First-principles data

At the rev-vdW-DF2 on r2SCAN+rVV10 geometries level, the reaction Y-O + H2 → Y-H + H-O of one molecule with one Y-O bond in amorphous-phase Y2O3 (for cleavage of one 2.32 Å bond selected for a low transition-state energy, where the attacked Y has 6 O neighbors and the departing O has 3 Y neighbors, with angles of 96° and 131° to the bond at that O) (remark: the same calculation in r2SCAN+rVV10 missed its lab check on reaction energies; a learned potential made the glass; other bonds change too; the search is unsure in glasses with a metal) shows a reaction energy (from the free gas and the empty glass, negative if favourable) of 0.26 eV.
According to RPBE//r2SCAN+rVV10, the reaction Br* + H* → HBr (ligand's removal by adsorbed hydrogen; following HBr → Br* + H*) on pristine Cu(111) surface (A = 0.88 nm² per surface cell) (remark: not checked against measurements) has a reaction energy (to the separated products) of 0.93 eV.
At the HSE06-D3(BJ)//r2SCAN+rVV10 level, the etch step H(g) → H (on the site's neighbour Ge), with the surface's Ge-Ge parted (the first reaction of H• near the Ge-Ge back bond of (*Ge)(*Si)(*SiF)GeF) on Si0.5Ge0.5(100)-(2×1), with one F on each dimer atom (near the site: one Ge that starts bonded to Si at 2.37, Ge at 2.43, Ge at 2.45 and Ge at 2.45 Å, 1.22 nm² cell) (remark: not checked against measurements; one random arrangement of the alloy) shows a reaction energy (from the separated reactants to the product) of -0.97 eV.
According to r2SCAN+rVV10, the ligand transfer F* + GaCl3 → Cl* + GaFCl2, which hands Cl to a top Al atom (originally bonded to 3 O and 3 F) on fluorinated α-Al2O3(0001), with 15.3 F per nm² (1.37 nm² cell) (remark: not checked against measurements; a surface atom is also pulled from its site; the product has a lower form) has a reaction energy (from the separated reactants to the separated products) of 3.22 eV and a desorption energy of the gaseous product of 1.60 eV.
According to r2SCAN+rVV10//rev-vdW-DF2, the step cyclo[C(CH3)(SiI)CHCHCHCH]* → (MeCp)* + SiI* on scandium/silicon-terminated ScSi(010) (axes c < a < b) (remark: not checked against measurements) has a reaction energy (each species adsorbed separately) of -3.31 eV.
At the r2SCAN+rVV10 level, the reaction O-H* + (O)2SiCl2* → (O)3SiCl* + HCl (later ligand exchange; following O-H* + SiCl4 → O-SiCl3* + HCl and then O-H* + O-SiCl3* → (O)2SiCl2* + HCl; the grafted Si is bonded to three O of the surface) on hydroxylated monoclinic HfO2 (001) with a bridging OH density of 7.6 nm⁻² (in-plane supercell area of 1.06 nm²) (remark: not checked against measurements) shows a reaction energy (to the separated products) of 2.01 eV and a reaction energy (to the separated products, at the best site found) of 1.72 eV.
According to RPBE//rev-vdW-DF2, the reaction Al(N(CH3)2)3Cl* → Al(N(CH3)2)2Cl* + N(CH3)2* on Al/Cu-terminated θ-CuAl2(101) (remark: this method puts whole depositions too far uphill; the surface itself rearranges) has a reaction energy (each species adsorbed separately) of -0.73 eV.
At the RPBE//rev-vdW-DF2 level, the reaction HCOOH* → CHOH* + O* on Ru(0001) precovered with 5.9 Cl per nm² (1.02 nm² cell) (remark: not checked against measurements; an adsorbed state may be short-lived) shows a reaction energy (each species adsorbed separately) of 0.54 eV.